Relaxed structures from a DFT study of Sb on As's site at the perfect screw dislocation in GaAs (F-43m)

They can include metastable forms and reference structures, such as a clean host or a free molecule. Learned potentials proposed many of the starting structures, and made any amorphous part.

The defect in the dipole's cell (As287Ga288Sb), relaxed in r2SCAN:
576
Lattice="21.2493 -19.6576 2.0034 20.655 19.6576 -2.0062 0 0 16.0337" pbc="T T T"
Ga 30.104 10.236 -0.97
As 27.773 9.471 -0.753
Ga 13.84 6.885 -0.677
As 13.844 9.338 -0.747
As 25.464 6.182 -0.56
Ga 16.156 10.176 -0.597
Ga 23.123 10.262 -0.567
As 16.155 12.632 -0.563
Ga 25.429 13.561 -0.592
As 18.51 6.123 -0.504
Ga 20.82 6.965 -0.486
As 20.81 9.42 -0.529
As 23.114 12.719 -0.507
Ga 18.463 13.475 -0.474
Ga 18.539 3.671 -0.36
As 18.441 15.929 -0.327
Ga 20.74 16.785 -0.296
Ga 40.736 0.403 0.023
As 20.666 19.234 -0.032
Ga 5.791 0.484 0.112
As 25.697 -3.657 0.386
Ga 14.121 -2.955 0.38
Ga 29.877 0.638 0.384
As 5.689 2.923 0.385
Ga 35.998 3.631 0.436
Ga 28.013 -2.811 0.469
As 33.696 2.77 0.622
Ga 8.004 3.694 0.62
As 11.852 -3.882 0.692
As 8.009 6.16 0.734
As 30.402 -6.956 0.839
Ga 11.81 -6.297 0.772
Ga 31.284 6.963 0.911
As 10.336 9.395 0.984
As 31.29 9.42 0.985
As 9.458 -6.967 1.12
Ga 10.33 6.935 1.064
Ga 32.718 -6.176 1.208
As 28.932 6.283 1.232
Ga 12.669 10.16 1.214
As 32.705 -3.7 1.302
As 12.727 2.783 1.33
Ga 28.937 3.868 1.327
Ga 26.613 10.285 1.294
As 15.018 6.088 1.374
As 17.325 9.377 1.425
As 24.295 9.456 1.422
As 26.614 12.746 1.364
Ga 14.984 13.445 1.429
Ga 7.041 -2.766 1.527
Ga 15.031 3.631 1.52
As 21.99 6.156 1.526
Ga 17.332 6.921 1.476
Ga 24.3 7 1.451
Ga 19.637 10.217 1.476
As 19.626 12.672 1.525
Ga 21.935 13.515 1.522
As 4.74 -3.637 1.584
Ga 35.033 -2.932 1.578
As 26.657 2.91 1.588
As 10.712 -0.568 1.658
As 19.709 2.851 1.681
Ga 22.01 3.7 1.668
As 21.901 15.967 1.679
As 34.92 -0.485 1.921
Ga 12.945 0.368 1.916
Ga 26.571 0.438 1.912
As 17.5 -0.454 2.021
As 24.312 -0.398 1.991
Ga 2.287 0.44 2.003
Ga 19.791 0.403 1.967
Ga 37.237 0.375 2.012
As 6.959 -0.332 2.095
As 20.01 -16.805 2.292
Ga 22.312 -15.951 2.307
As 22.192 -3.693 2.287
Ga 17.569 -2.905 2.273
Ga 24.492 -2.838 2.324
As 22.285 -13.498 2.444
As 19.92 -6.987 2.442
Ga 22.229 -6.145 2.445
As 15.268 -3.752 2.402
As 37.176 2.817 2.389
Ga 4.535 3.732 2.407
Ga 17.632 -12.735 2.492
Ga 24.596 -12.661 2.517
As 17.621 -10.279 2.543
As 24.592 -10.203 2.547
Ga 19.934 -9.441 2.492
Ga 15.279 -6.205 2.538
As 15.318 -13.568 2.593
As 26.909 -6.905 2.604
As 29.263 -3.625 2.608
Ga 10.611 -2.913 2.611
Ga 26.906 -9.361 2.679
As 9.176 3.012 2.722
Ga 12.965 -9.473 2.76
As 12.968 -7.025 2.773
Ga 29.24 -6.098 2.781
Ga 32.48 3.654 2.759
As 32.476 6.115 2.842
Ga 29.991 0.639 2.951
Ga 30.109 10.254 3.043
Ga 9.077 0.607 3.066
As 11.524 6.104 3.136
As 33.926 -7.049 3.205
Ga 8.288 -6.098 3.188
Ga 11.525 3.638 3.23
As 30.127 3.041 3.278
Ga 13.843 6.91 3.337
Ga 27.77 7.03 3.289
As 13.836 9.369 3.268
As 27.778 9.481 3.277
As 8.314 -3.628 3.361
Ga 31.56 -2.916 3.35
Ga 16.154 10.186 3.412
Ga 23.121 10.254 3.443
As 16.148 12.643 3.447
Ga 25.426 13.552 3.409
As 18.504 6.112 3.504
As 25.462 6.193 3.452
Ga 20.815 6.957 3.521
As 20.808 9.413 3.478
As 23.113 12.709 3.5
Ga 18.458 13.482 3.537
As 36.223 -3.757 3.565
Ga 3.545 -2.832 3.648
As 16.218 2.808 3.584
Ga 25.481 3.738 3.572
Ga 38.524 -2.907 3.695
As 23.179 2.891 3.692
Ga 18.528 3.656 3.65
As 18.43 15.937 3.684
Ga 20.731 16.791 3.717
As 27.885 -0.33 3.889
As 38.468 -0.455 3.951
As 3.389 -0.393 3.989
As 20.945 -0.424 4
Ga 16.263 0.37 3.965
Ga 23.217 0.442 3.975
Ga 40.758 0.404 4.003
As 20.646 19.24 3.993
As 13.935 -0.483 4.067
Ga 5.656 0.441 4.075
Ga 33.897 0.375 4.054
As 23.482 -16.769 4.287
Ga 18.831 -15.997 4.33
As 18.734 -3.727 4.292
Ga 21.033 -2.873 4.262
As 31.66 -0.564 4.3
Ga 18.759 -6.18 4.44
As 25.687 -3.638 4.39
Ga 14.078 -2.927 4.388
Ga 27.989 -2.768 4.446
As 5.711 2.908 4.394
As 18.803 -13.54 4.475
As 25.762 -13.473 4.528
Ga 21.115 -12.696 4.458
As 21.105 -10.239 4.498
Ga 23.419 -9.399 4.534
As 16.451 -7.02 4.528
As 23.409 -6.941 4.474
Ga 35.988 3.635 4.457
Ga 14.147 -12.756 4.644
Ga 16.457 -9.474 4.565
Ga 25.724 -6.098 4.563
Ga 28.075 -12.654 4.699
As 14.145 -10.305 4.714
As 28.076 -10.202 4.705
As 11.744 -3.661 4.678
As 33.683 2.788 4.651
Ga 7.998 3.833 4.68
As 30.411 -6.969 4.849
Ga 11.758 -6.145 4.774
As 7.988 6.254 4.757
Ga 30.403 -9.425 4.934
Ga 31.278 6.947 4.913
As 10.34 9.41 4.992
As 31.286 9.406 4.988
As 9.45 -6.941 5.138
Ga 10.335 6.953 5.069
Ga 32.763 -6.299 5.195
As 28.953 6.182 5.247
Ga 12.667 10.178 5.249
As 32.805 -3.881 5.269
Ga 26.599 10.298 5.305
As 12.721 2.732 5.368
Ga 28.945 3.72 5.367
As 15.015 6.067 5.378
As 17.325 9.373 5.429
As 24.289 9.452 5.434
As 26.597 12.748 5.378
Ga 14.984 13.444 5.449
Ga 7.061 -2.809 5.5
Ga 15.029 3.604 5.536
As 21.983 6.158 5.536
Ga 17.328 6.914 5.484
Ga 24.293 6.996 5.464
Ga 19.638 10.215 5.482
As 19.632 12.673 5.529
Ga 21.943 13.519 5.527
As 4.747 -3.653 5.584
Ga 35.076 -2.956 5.585
As 26.635 2.928 5.593
Ga 9.042 0.555 5.671
As 19.707 2.851 5.688
Ga 22.009 3.705 5.674
As 21.914 15.975 5.68
As 35.138 -0.506 5.929
Ga 19.772 0.401 5.949
Ga 26.718 0.486 5.866
As 17.492 -0.462 5.971
As 6.834 -0.388 6.024
As 24.42 -0.379 5.987
Ga 2.283 0.44 6.049
Ga 37.381 0.377 6.015
Ga 12.85 0.327 6.131
As 20.011 -16.807 6.297
Ga 22.312 -15.958 6.311
As 22.205 -3.682 6.302
Ga 17.559 -2.909 6.268
Ga 24.507 -2.822 6.34
As 15.26 -3.761 6.383
As 37.197 2.811 6.39
Ga 4.532 3.73 6.389
As 22.288 -13.503 6.451
Ga 17.631 -12.733 6.504
Ga 24.598 -12.662 6.526
Ga 19.936 -9.437 6.503
As 19.926 -6.981 6.455
Ga 15.275 -6.214 6.534
Ga 22.237 -6.138 6.456
As 15.317 -13.566 6.613
As 17.623 -10.276 6.557
As 24.589 -10.208 6.554
As 26.899 -6.929 6.606
As 29.222 -3.655 6.583
Ga 12.959 -9.479 6.735
Ga 26.907 -9.387 6.68
As 12.958 -7.026 6.721
As 9.171 2.868 6.653
Ga 29.22 -6.113 6.778
Ga 10.609 -3.015 6.825
Ga 32.43 3.646 6.791
As 31.642 -0.586 6.897
As 32.457 6.11 6.854
Ga 30.103 10.237 7.049
As 10.696 -0.59 7.082
As 11.508 6.099 7.138
Ga 8.266 -6.104 7.211
Ga 31.561 -3.014 7.152
Ga 11.48 3.638 7.204
As 33.917 -7.028 7.261
As 30.117 2.884 7.337
Ga 13.841 6.883 7.339
Ga 27.766 7.03 7.26
As 13.846 9.335 7.266
As 27.772 9.475 7.267
As 8.271 -3.648 7.402
Ga 16.157 10.176 7.42
Ga 25.428 13.563 7.427
As 18.51 6.123 7.514
As 25.462 6.185 7.459
Ga 20.819 6.966 7.533
As 20.81 9.421 7.489
Ga 23.123 10.263 7.452
As 16.155 12.632 7.454
As 23.114 12.72 7.512
Ga 18.464 13.474 7.543
As 36.22 -3.761 7.599
Ga 3.562 -2.824 7.649
As 16.241 2.814 7.601
Ga 25.479 3.729 7.607
Ga 38.518 -2.909 7.716
As 23.173 2.889 7.698
Ga 18.539 3.671 7.658
As 18.442 15.928 7.689
Ga 20.741 16.784 7.72
Ga 33.802 0.329 7.851
Ga 23.221 0.439 7.946
As 38.461 -0.461 8.01
As 3.491 -0.381 8.002
As 20.927 -0.419 7.992
As 27.771 -0.391 7.953
Ga 16.424 0.379 7.971
Ga 40.74 0.403 8.037
As 20.67 19.233 7.981
As 14.184 -0.505 8.056
Ga 5.793 0.484 8.128
As 23.476 -16.767 8.3
Ga 18.84 -15.989 8.338
As 18.72 -3.721 8.298
Ga 21.021 -2.868 8.266
Ga 29.975 0.566 8.29
Ga 18.75 -6.176 8.447
As 25.695 -3.658 8.401
Ga 14.121 -2.955 8.398
As 5.689 2.923 8.401
Ga 35.979 3.607 8.45
As 18.809 -13.537 8.482
As 25.765 -13.472 8.539
Ga 21.118 -12.696 8.463
As 21.107 -10.242 8.506
Ga 23.42 -9.403 8.543
As 16.438 -7.015 8.538
As 23.409 -6.948 8.484
Ga 28.007 -2.811 8.479
Ga 16.445 -9.472 8.574
Ga 25.723 -6.112 8.57
As 33.67 2.733 8.624
Ga 8.005 3.695 8.636
Ga 14.13 -12.746 8.656
Ga 28.072 -12.633 8.743
As 14.123 -10.283 8.722
As 28.076 -10.183 8.73
As 11.852 -3.882 8.709
As 8.009 6.16 8.749
Ga 11.81 -6.296 8.79
Ga 30.41 -9.415 8.946
As 30.404 -6.951 8.852
Ga 31.284 6.958 8.926
As 10.336 9.396 8.998
As 31.289 9.415 9.002
As 9.458 -6.966 9.138
Ga 10.33 6.936 9.079
Ga 32.715 -6.157 9.206
As 28.938 6.259 9.239
Ga 12.669 10.162 9.221
As 32.707 -3.675 9.288
As 12.727 2.783 9.347
Ga 28.95 3.837 9.321
Ga 26.612 10.286 9.314
As 15.018 6.088 9.391
As 17.324 9.378 9.442
As 24.294 9.457 9.44
As 26.614 12.746 9.383
Ga 14.981 13.448 9.443
Ga 7.041 -2.765 9.544
Ga 15.03 3.631 9.537
As 21.989 6.157 9.544
Ga 17.331 6.922 9.493
Ga 24.3 7.001 9.469
Ga 19.636 10.218 9.494
As 19.625 12.672 9.543
Ga 21.934 13.516 9.54
As 4.739 -3.636 9.603
Ga 35.038 -2.927 9.593
As 26.663 2.906 9.599
As 10.711 -0.568 9.674
As 19.709 2.851 9.699
Ga 22.011 3.701 9.686
As 21.9 15.968 9.697
As 34.911 -0.481 9.904
Ga 12.944 0.368 9.933
Ga 26.608 0.435 9.916
As 17.499 -0.454 10.04
As 24.339 -0.397 10
Ga 2.29 0.44 10.018
Ga 19.791 0.403 9.987
Ga 37.233 0.375 10.011
As 6.959 -0.331 10.113
As 20.01 -16.806 10.309
Ga 22.312 -15.952 10.324
As 22.194 -3.692 10.303
Ga 17.568 -2.905 10.291
Ga 24.495 -2.837 10.341
As 15.268 -3.752 10.419
As 37.169 2.814 10.405
Ga 4.535 3.731 10.423
As 22.284 -13.499 10.461
Ga 17.624 -12.745 10.509
Ga 24.595 -12.662 10.534
Ga 19.931 -9.445 10.508
As 19.92 -6.989 10.458
Ga 22.229 -6.145 10.461
As 15.307 -13.585 10.609
As 17.617 -10.286 10.56
As 24.592 -10.205 10.563
As 26.908 -6.908 10.62
Ga 15.278 -6.206 10.555
As 29.264 -3.635 10.616
Ga 10.611 -2.913 10.628
Ga 26.905 -9.364 10.695
As 9.176 3.013 10.739
Ga 12.964 -9.476 10.777
As 12.968 -7.027 10.79
Ga 29.239 -6.104 10.797
Ga 32.474 3.638 10.767
Ga 30.026 0.615 10.867
As 32.475 6.104 10.856
Ga 9.077 0.608 11.084
Ga 30.109 10.25 11.058
As 33.924 -7.047 11.203
Ga 8.287 -6.097 11.207
Ga 11.524 3.639 11.246
As 11.523 6.106 11.153
Ga 31.569 -2.934 11.341
As 30.128 3.01 11.277
Ga 27.777 7.017 11.296
As 13.832 9.374 11.282
As 27.78 9.471 11.289
As 8.314 -3.627 11.379
Ga 13.842 6.914 11.352
Ga 16.152 10.188 11.428
Ga 25.425 13.552 11.426
As 18.503 6.112 11.521
As 25.465 6.189 11.467
Ga 20.814 6.958 11.538
As 20.807 9.413 11.496
Ga 23.12 10.254 11.46
As 16.144 12.645 11.463
As 23.112 12.71 11.517
As 36.221 -3.754 11.582
As 16.217 2.809 11.601
Ga 25.486 3.734 11.583
Ga 18.455 13.484 11.554
Ga 38.524 -2.906 11.709
Ga 3.544 -2.831 11.665
As 23.183 2.889 11.707
Ga 18.528 3.656 11.667
As 18.426 15.939 11.702
Ga 20.728 16.792 11.734
As 27.924 -0.334 11.894
As 38.471 -0.454 11.952
As 3.388 -0.393 12.007
As 20.955 -0.424 12.013
Ga 16.261 0.37 11.983
Ga 23.231 0.439 11.984
Ga 33.924 0.372 12.05
Ga 40.76 0.403 12.012
As 20.64 19.24 12.009
As 13.934 -0.483 12.084
Ga 5.655 0.44 12.093
As 31.687 -0.577 12.2
As 23.483 -16.77 12.304
Ga 18.826 -15.999 12.345
As 18.736 -3.728 12.309
Ga 21.035 -2.873 12.279
As 25.692 -3.641 12.406
Ga 14.077 -2.927 12.404
As 5.71 2.908 12.411
As 18.8 -13.543 12.491
As 25.761 -13.475 12.544
Ga 21.112 -12.698 12.474
As 21.103 -10.241 12.514
As 16.451 -7.022 12.545
As 23.408 -6.943 12.49
Ga 18.76 -6.181 12.456
Ga 27.996 -2.774 12.455
Ga 35.983 3.631 12.477
Ga 16.456 -9.476 12.581
Ga 23.417 -9.401 12.55
Ga 25.723 -6.102 12.579
Ga 14.144 -12.763 12.66
Ga 28.075 -12.657 12.715
As 14.144 -10.311 12.73
As 28.075 -10.205 12.722
As 11.743 -3.662 12.694
As 33.678 2.781 12.667
Ga 7.998 3.832 12.697
Ga 11.758 -6.146 12.79
As 7.987 6.254 12.774
Ga 30.401 -9.428 12.95
As 30.41 -6.975 12.866
Ga 31.281 6.941 12.927
As 10.338 9.41 13.01
As 31.286 9.402 13.004
Ga 10.334 6.953 13.086
As 9.449 -6.944 13.154
Ga 32.768 -6.316 13.199
As 32.812 -3.905 13.268
As 28.958 6.17 13.257
Ga 12.666 10.178 13.267
Ga 26.601 10.293 13.318
As 12.72 2.733 13.385
Ga 28.949 3.705 13.378
As 15.013 6.07 13.395
As 17.323 9.374 13.445
As 24.291 9.45 13.449
As 26.598 12.744 13.393
Ga 7.06 -2.809 13.518
Ga 17.327 6.915 13.5
Ga 24.295 6.993 13.479
Ga 19.637 10.216 13.499
As 19.629 12.674 13.545
Ga 14.98 13.443 13.466
Ga 21.941 13.52 13.544
As 4.746 -3.653 13.601
Ga 35.074 -2.951 13.605
As 26.637 2.925 13.607
Ga 15.028 3.606 13.553
As 21.985 6.157 13.551
Ga 9.041 0.555 13.689
As 19.709 2.85 13.703
Ga 22.012 3.704 13.688
As 21.912 15.976 13.697
As 35.159 -0.496 13.942
Ga 26.735 0.485 13.868
As 17.495 -0.462 13.986
As 6.833 -0.389 14.042
As 24.432 -0.38 13.999
Ga 19.776 0.401 13.962
Ga 37.4 0.377 14.02
Ga 12.849 0.328 14.148
Ga 2.279 0.44 14.066
As 20.009 -16.809 14.311
Ga 22.31 -15.96 14.326
As 22.208 -3.682 14.318
Ga 17.559 -2.909 14.284
As 15.26 -3.761 14.399
Ga 24.512 -2.823 14.356
As 37.201 2.812 14.407
Ga 4.531 3.729 14.406
As 22.285 -13.506 14.467
Ga 17.629 -12.734 14.521
Ga 24.595 -12.668 14.543
Ga 19.936 -9.438 14.52
As 19.926 -6.982 14.471
Ga 15.275 -6.214 14.55
Ga 22.238 -6.138 14.473
As 15.315 -13.568 14.63
As 17.622 -10.277 14.573
As 24.583 -10.215 14.57
As 26.885 -6.946 14.623
As 29.204 -3.692 14.605
Ga 26.9 -9.399 14.697
As 12.958 -7.027 14.737
As 9.171 2.868 14.671
Ga 12.959 -9.481 14.75
Ga 29.202 -6.141 14.797
Ga 10.609 -3.015 14.842
Ga 32.431 3.643 14.82
Sb 31.613 -0.574 14.918
As 32.457 6.109 14.873
As 10.695 -0.59 15.099
Ga 8.266 -6.106 15.227
Ga 31.556 -3.145 15.181
Ga 11.48 3.638 15.221
As 11.508 6.099 15.155
As 33.913 -7.028 15.28
Ga 27.768 7.025 15.271
As 8.271 -3.649 15.419
As 30.102 2.918 15.384
As 36.216 -3.76 15.617
As 16.241 2.815 15.617
Ga 25.481 3.727 15.624
Ga 38.515 -2.906 15.735
Ga 3.561 -2.824 15.666
As 23.174 2.889 15.713
Ga 33.89 0.379 15.907
As 38.456 -0.459 16.031
As 3.488 -0.38 16.02
As 20.928 -0.42 16.005
As 27.731 -0.39 15.992
Ga 16.426 0.379 15.985
Ga 23.223 0.438 15.955
As 14.185 -0.506 16.071
As 23.474 -16.768 16.316
As 18.721 -3.721 16.313
Ga 21.022 -2.868 16.281
Ga 18.841 -15.987 16.354
As 18.81 -13.535 16.498
Ga 21.119 -12.696 16.48
As 21.107 -10.241 16.523
As 23.407 -6.948 16.501
Ga 18.75 -6.176 16.463
As 25.763 -13.474 16.556
Ga 16.446 -9.471 16.591
Ga 23.419 -9.403 16.56
As 16.439 -7.014 16.554
Ga 25.721 -6.111 16.588
Ga 14.13 -12.745 16.673
As 14.123 -10.282 16.738
As 28.074 -10.187 16.748
Ga 28.071 -12.635 16.761
Ga 30.408 -9.418 16.966
